First-principles data

## reaction of adsorbed MoCl₅ with adsorbed H to give adsorbed MoCl₄ and adsorbed HCl on Mo(321) pre-covered with 10.8 H atoms per nm², A = 1.11 nm²
harmonic transition-state theory on rev-vdW-DF2 results
remark: this method missed its lab check on clean surfaces' barriers; the layer rearranges into a higher form than its reference, and a lower one may exist; it may split as it lands; only an estimate, as no saddle converged; may be too fast, as any rise to the separated fragments isn't counted
log₁₀(k1/s⁻¹), forward step, per site with θ = 1 for each adsorbed reactant, T = 200 °C: -1.9
log₁₀(k1/s⁻¹), forward step, per site with θ = 1 for each adsorbed reactant, T = 300 °C: 1.2
log₁₀(k1/s⁻¹), forward step, per site with θ = 1 for each adsorbed reactant, T = 400 °C: 3.3

## reaction RuCp(CO)2* → Ru(CO)2* + (Cp)* on Ru(10-15)
harmonic transition-state theory on RPBE//rev-vdW-DF2 results
log10(kf/s⁻¹) at 200 °C: 8.0
log10(kf/s⁻¹) at 300 °C: 8.8
log10(kf/s⁻¹) at 400 °C: 9.4
log10 of the reverse reaction rate per site in s⁻¹ at unit coverages and 300 °C: 6.1

## surface decomposition of NH₃* to NH₂* + H* on the Si termination of NbSi₂(10-12)
harmonic transition-state theory on optB88-vdW//rev-vdW-DF2 results
remark: the same calculation in rev-vdW-DF2 missed its lab check on barriers
log10(kf/s⁻¹) at 200 °C: 2.9
log10(kf/s⁻¹) at 300 °C: 4.6
log10(kf/s⁻¹) at 400 °C: 5.7
log10 of the reverse reaction rate per site in s⁻¹ at unit coverages and 300 °C: -3.1
log10 of the reactive sticking coefficient at 300 °C: -4.3

## reaction HiPr-amd* → iPr-amd* + H* on Co(0001), HiPr-amd: N,N'-diisopropylacetamidine, iPr-amd: N,N'-diisopropylacetamidinate
harmonic transition-state theory on r2SCAN+rVV10//rev-vdW-DF2 results
remark: the same calculation in rev-vdW-DF2 missed its lab check on barriers
log10(kf/s⁻¹) at 200 °C: 9.9
log10(kf/s⁻¹) at 300 °C: 10.6
log10(kf/s⁻¹) at 400 °C: 11.1
log10 of the reverse reaction rate per site in s⁻¹ at unit coverages and 300 °C: 2.9
log10 of the reactive sticking coefficient at 300 °C: 0.0

## reaction Ti(N(CH3)2)* → Ti* + N(CH3)2* on Al-terminated γ-TiAl(110)
harmonic transition-state theory on optB88-vdW//rev-vdW-DF2 results
remark: the same calculation in rev-vdW-DF2 missed its lab check on barriers
log10(kf/s⁻¹) at 200 °C: 2.0
log10(kf/s⁻¹) at 300 °C: 3.9
log10(kf/s⁻¹) at 400 °C: 5.2
log10 of the reverse reaction rate per site in s⁻¹ at unit coverages and 300 °C: 9.3

## the reaction EtCpH* → (EtCp)* + H* on Ir(111), EtCpH: 1-ethylcyclopentadiene
harmonic transition-state theory on r2SCAN+rVV10//rev-vdW-DF2 results
remark: the same calculation in rev-vdW-DF2 missed its lab check on barriers
log10(kf/s⁻¹) at 200 °C: 8.0
log10(kf/s⁻¹) at 300 °C: 8.9
log10(kf/s⁻¹) at 400 °C: 9.6
log10 of the reverse reaction rate per site in s⁻¹ at unit coverages and 300 °C: 3.3
log10 of the reactive sticking coefficient at 300 °C: 0.0

## the reaction Ta(CH3O)(NH)* → Ta(CH3OH)N* on N-terminated ε-TaN(10-11)
harmonic transition-state theory on optB88-vdW//rev-vdW-DF2 results
remark: the same calculation in rev-vdW-DF2 missed its lab check on barriers
log10(kf/s⁻¹) at 200 °C: -8.6
log10(kf/s⁻¹) at 300 °C: -5.0
log10(kf/s⁻¹) at 400 °C: -2.4
log10 of the reverse rate constant in s⁻¹ at 300 °C: 6.9

## CH₃(a) → CH₂(a) + H(a) on the W(110) facet
harmonic transition-state theory on optB88-vdW//rev-vdW-DF2 results
remark: the same calculation in rev-vdW-DF2 missed its lab check on barriers
log10(kf/s⁻¹) at 200 °C: 8.2
log10(kf/s⁻¹) at 300 °C: 9.1
log10(kf/s⁻¹) at 400 °C: 9.7
log10 of the reverse reaction rate per site in s⁻¹ at unit coverages and 300 °C: 4.6

## breakdown of CHCCCH₂CHCO already adsorbed on rhodium (211) into CHCH₂CCCH* and CO*
harmonic transition-state theory on r2SCAN+rVV10//rev-vdW-DF2 results
remark: the same calculation in rev-vdW-DF2 missed its lab check on barriers; the slab's lower magnetic state isn't used
log10(kf/s⁻¹) at 200 °C: 8.9
log10(kf/s⁻¹) at 300 °C: 9.6
log10(kf/s⁻¹) at 400 °C: 10.2
log10 of the reverse reaction rate per site in s⁻¹ at unit coverages and 300 °C: 2.5

## the reaction Mo(N(CH3)2)2* → Mo(CH3NCH2)(N(CH3)2)* + H* on Si-terminated tetragonal MoSi2(112)
harmonic transition-state theory on optB88-vdW//rev-vdW-DF2 results
remark: the same calculation in rev-vdW-DF2 missed its lab check on barriers; the barrier may be too low, as DFT didn't follow the whole path
log10(kf/s⁻¹) at 200 °C: 6.2
log10(kf/s⁻¹) at 300 °C: 7.4
log10(kf/s⁻¹) at 400 °C: 8.2
log10 of the reverse reaction rate per site in s⁻¹ at unit coverages and 300 °C: 7.5

## the reaction AlH3(N(CH3)3)* → AlH2(N(CH3)3)* + H* on Al-terminated RuAl(100)
harmonic transition-state theory on optB88-vdW//rev-vdW-DF2 results
remark: the same calculation in rev-vdW-DF2 missed its lab check on barriers
log10(kf/s⁻¹) at 200 °C: 4.7
log10(kf/s⁻¹) at 300 °C: 6.3
log10(kf/s⁻¹) at 400 °C: 7.3
log10 of the reverse reaction rate per site in s⁻¹ at unit coverages and 300 °C: 11.0
log10 of the reactive sticking coefficient at 300 °C: 0.0

## Langmuir–Hinshelwood reaction between Al(N(CH₃)₂)3* and ScI₃* yielding Al(N(CH₃)₂)3I* and ScI₂* on the Al/Sc-terminated Al₃Sc(111) slab
harmonic transition-state theory on optB88-vdW//rev-vdW-DF2 results
remark: the same calculation in rev-vdW-DF2 missed its lab check on barriers
log₁₀(k1/s⁻¹), forward step, per site with θ = 1 for each adsorbed reactant, T = 200 °C: -1.2
log₁₀(k1/s⁻¹), forward step, per site with θ = 1 for each adsorbed reactant, T = 300 °C: 1.1
log₁₀(k1/s⁻¹), forward step, per site with θ = 1 for each adsorbed reactant, T = 400 °C: 2.7
log10 of the reverse reaction rate per site in s⁻¹ at unit coverages and 300 °C: 12.2

## reaction Ti(N(CH3)2)2(NH)* + H* → Ti(N(CH3)2)(NH)* + HN(CH3)2* on N/Ti-terminated TiN(100)
harmonic transition-state theory on optB88-vdW//rev-vdW-DF2 results
remark: the same calculation in rev-vdW-DF2 missed its lab check on barriers; the saddle is only one stage's, and another may be higher; DFT didn't follow the whole path
log₁₀(k1/s⁻¹), forward step, per site with θ = 1 for each adsorbed reactant, T = 200 °C: -4.6
log₁₀(k1/s⁻¹), forward step, per site with θ = 1 for each adsorbed reactant, T = 300 °C: -1.3
log₁₀(k1/s⁻¹), forward step, per site with θ = 1 for each adsorbed reactant, T = 400 °C: 1.0
log10 of the reverse reaction rate per site in s⁻¹ at unit coverages and 300 °C: 6.2

## surface reaction MoCl* + H* → Mo* + HCl* on the Si-terminated Mo₃Si(110) surface
harmonic transition-state theory on rev-vdW-DF2 results
remark: this method missed its lab check on barriers
log₁₀(k1/s⁻¹), forward step, per site with θ = 1 for each adsorbed reactant, T = 200 °C: -5.5
log₁₀(k1/s⁻¹), forward step, per site with θ = 1 for each adsorbed reactant, T = 300 °C: -2.1
log₁₀(k1/s⁻¹), forward step, per site with θ = 1 for each adsorbed reactant, T = 400 °C: 0.3
log10 of the reverse reaction rate per site in s⁻¹ at unit coverages and 300 °C: 12.6

## reaction HiPr-amd* → iPr-amd* + H* on Si-terminated CoSi2(111), HiPr-amd: N,N'-diisopropylacetamidine, iPr-amd: N,N'-diisopropylacetamidinate
harmonic transition-state theory on rev-vdW-DF2 results
remark: this method missed its lab check on barriers; the barrier may be too low, as DFT didn't follow the whole path
log10(kf/s⁻¹) at 200 °C: 5.6
log10(kf/s⁻¹) at 300 °C: 6.9
log10(kf/s⁻¹) at 400 °C: 7.8
log10 of the reverse reaction rate per site in s⁻¹ at unit coverages and 300 °C: 5.1
log10 of the reactive sticking coefficient at 300 °C: -0.1

## Co(PF₂)(PF₃)* → Co(PF₂)* + PF₃* on Al/Co-terminated CoAl(110)
harmonic transition-state theory on rev-vdW-DF2 results
remark: this method missed its lab check on barriers; the saddle has no imaginary mode on a rigid slab; an earlier saddle may be higher
log10(kf/s⁻¹) at 200 °C: 10.5
log10(kf/s⁻¹) at 300 °C: 10.8
log10(kf/s⁻¹) at 400 °C: 11.1
log10 of the reverse reaction rate per site in s⁻¹ at unit coverages and 300 °C: 10.1